Simulation summary

| Formula | Case | Functional | Remark | Gibbs energy barrier at 25 °C (largest rise from the reactants or any minimum reached first) [kJ/mol] | Log10 of the Eyring rate per bond in s⁻¹ (25 °C, 1 mol/L of etchant) |
|---|---|---|---|---|---|
| the aqueous cleavage of the Si-H bond of SiF3-H by OH⁻ | 3 further explicit waters, etchant at 1 mol/L, associative path | DLPNO-CCSD(T)/CBS//B3LYP-D4 plus ωB97M-V/SMD solvation | this method missed its lab check | 110.1 | -6.5 |